Within DFT (PBEsol), PdNiSn2 in P4mm, No. 99 is found to have a density of states N(E) averaged over approximately EF ± 0.2 eV of 0.367 states/eV per atom and a Fermi-surface average of vF of 6.248 10⁵ m/s. V3Se2Te4 in P-6m2, No. 187 was studied in r2SCAN+rVV10, where its mass density equals 6.100 g/cc, its average nearest-neighbor distance equals 2.640 Å, its lattice parameter a equals 3.522 Å, its lattice parameter c equals 20.81 Å and its average distance from the V site to its 6 nearest neighbors equals 2.640 Å. In7AlP8 in Pmm2, No. 25 was studied in DFT (PBEsol), where its calculated band gap equals 0.00 eV. Within HSE06 hybrid DFT, MnIrZn4 in C2/m, No. 12 is found to have a volume of 14.2 Å^3/atom.